Simulation summary

We ran rev-vdW-DF2 on 2H-tungsten(IV) telluride ([0001] axis strained uniaxially by +2%) and found that its energy relative to the unstrained cell is 1.208 meV/atom and its uniaxial stress, positive in tension is 0.768 GPa.

When ordered AlP<sub>0.5</sub>Sb<sub>0.5</sub> [Pmc2<sub>1</sub>] ([001] axis strained uniaxially by +2.4%) is calculated with MACE-MPA-0 (machine-learned potential), the energy relative to the unstrained cell is 5.301 meV/atom and the uniaxial stress, positive in tension is 2.822 GPa.

We ran SG4 on Ag2CdGeSeTe3 [Cm] (-1% uniaxial strain along [100]) and found that its energy relative to the unstrained cell is 0.355 meV/atom and its uniaxial stress, positive in tension is -0.366 GPa.

When B3 magnesium selenide (ε<sub>biax</sub> = -1.2% in the (111) plane) is calculated with PBEsol+D3(BJ), the energy relative to the unstrained cell is 1.970 meV/atom and the mean in-plane stress, positive in tension is -1.018 GPa.

When ordered InP<sub>0.5</sub>As<sub>0.5</sub> [P3m1] (ε<sub>biax</sub> = -1.2% in the (0001) plane) is calculated with DFT-r2SCAN, the energy relative to the unstrained cell is 3.353 meV/atom and the mean in-plane stress, positive in tension is -1.682 GPa.

When zinc-blende ZnS [F-43m] (-1% uniaxial strain along [001]) is calculated with PET-MAD-S 1.6 (machine-learned potential), the energy relative to the unstrained cell is 0.296 meV/atom and the uniaxial stress, positive in tension is -0.518 GPa.

When Al<sub>2</sub>BAs<sub>3</sub> [P3m1] (ε<sub>biax</sub> = +1% in the (0001) plane) is calculated with PBEsol+D3, the energy relative to the unstrained cell is 1.977 meV/atom and the mean in-plane stress, positive in tension is 1.666 GPa.

We ran rev-vdW-DF2 on rock salt lead monoselenide (ε<sub>biax</sub> = -0.5% in the (110) plane) and found that its energy relative to the unstrained cell is 0.483 meV/atom and its mean in-plane stress, positive in tension is -0.490 GPa.

When ordered Zn<sub>0.25</sub>Mg<sub>0.75</sub>S<sub>0.75</sub>Se<sub>0.25</sub> [R3m] ((11-20)-plane biaxial strain: +1.5%, cell clamped out of plane) is calculated with SevenNet-l3i5+D3(BJ) (machine-learned potential), the energy relative to the unstrained cell is 4.226 meV/atom and the mean in-plane stress, positive in tension is 1.958 GPa.

We ran DFT-PBEsol on cubic boron monoarsenide (+1.6% [110] uniaxial strain, lateral dimensions fixed) and found that its energy relative to the unstrained cell is 3.363 meV/atom and its uniaxial stress, positive in tension is 4.945 GPa.

When GaAl3As3Sb [Cm] (-1% biaxial strain in the (100) plane) is calculated with GFN1-xTB (tight binding), the energy relative to the unstrained cell is 1.766 meV/atom and the mean in-plane stress, positive in tension is -1.259 GPa.

We ran EAM (force field) on TaW3Mo4 [Pmmm] (+1.5% biaxial strain in the (100) plane, other dimensions held) and found that its energy relative to the unstrained cell is 14.16 meV/atom and its mean in-plane stress, positive in tension is 9.218 GPa.

When MoTe2 [P-6m2] (+2% biaxial strain in the (0001) plane) is calculated with r²SCAN+rVV10, the energy relative to the unstrained cell is 9.247 meV/atom and the mean in-plane stress, positive in tension is 2.640 GPa.

We ran DFT-PBEsol on ordered Ga<sub>0.25</sub>Sc<sub>0.25</sub>In<sub>0.5</sub>N [Cm] (ε<sub>biax</sub> = +2% in the (100) plane) and found that its energy relative to the unstrained cell is 11.44 meV/atom and its mean in-plane stress, positive in tension is 7.703 GPa.

We ran DFT-PBEsol on ordered In<sub>0.25</sub>Al<sub>0.75</sub>Sb<sub>0.25</sub>As<sub>0.75</sub> [P3m1] ((10-10)-plane biaxial strain: +3%, cell clamped out of plane) and found that its energy relative to the unstrained cell is 20.19 meV/atom and its mean in-plane stress, positive in tension is 3.907 GPa.

When rutile SnO2 [P42/mnm] (-0.75% biaxial strain in the (100) plane) is calculated with DFT-PBEsol, the energy relative to the unstrained cell is 1.196 meV/atom and the mean in-plane stress, positive in tension is -1.925 GPa.

When dimagnesium silicide (Mg<sub>2</sub>Si) [Fm-3m] (strained +1.5% in shear between [001] and [110]) is calculated with LAK, the energy relative to the unstrained cell is 0.810 meV/atom and the shear stress is 0.828 GPa.

We ran DFT-PBEsol on ordered In<sub>0.25</sub>Al<sub>0.75</sub>Sb [P3m1] (ε<sub>biax</sub> = +3% in the (11-20) plane) and found that its energy relative to the unstrained cell is 17.02 meV/atom and its mean in-plane stress, positive in tension is 2.911 GPa.

When zinc blende magnesium telluride (-3.6% [001] uniaxial strain, lateral dimensions fixed) is calculated with DFT-PBEsol, the energy relative to the unstrained cell is 6.273 meV/atom and the uniaxial stress, positive in tension is -1.683 GPa.

When B<sub>4</sub>PAsSb<sub>2</sub> [Amm2] ((010)-plane biaxial strain: +1.5%, cell clamped out of plane) is calculated with DFT-PBEsol, the energy relative to the unstrained cell is 6.697 meV/atom and the mean in-plane stress, positive in tension is 4.658 GPa.

When MgCN2 [R-3m] (-1% uniaxial strain along [0001]) is calculated with CHGNet 0.3.0 (machine-learned potential), the energy relative to the unstrained cell is 0.706 meV/atom and the uniaxial stress, positive in tension is -1.710 GPa.

When orthorhombic germanium(II) sulfide (strained +4.5% in shear between [010] and [100]) is calculated with rVV10, the energy relative to the unstrained cell is 2.212 meV/atom and the shear stress is 0.723 GPa.

When ordered Sn<sub>0.5</sub>Ge<sub>0.25</sub>Si<sub>0.25</sub> [P-4m2] ((001)-plane biaxial strain: -1.5%, cell clamped out of plane) is calculated with GFN1-xTB (tight binding), the energy relative to the unstrained cell is 5.774 meV/atom and the mean in-plane stress, positive in tension is -2.282 GPa.

When Mg<sub>2</sub>Zn<sub>3</sub>Al [R-3m] (ε<sub>biax</sub> = -1.6% in the (0001) plane) is calculated with PET-OMAD-S (machine-learned potential), the energy relative to the unstrained cell is 3.133 meV/atom and the mean in-plane stress, positive in tension is -1.948 GPa.